With DFT (PBEsol), we obtain for Co2NiCu4 (P1) a calculated band gap Eg of 0.00 eV.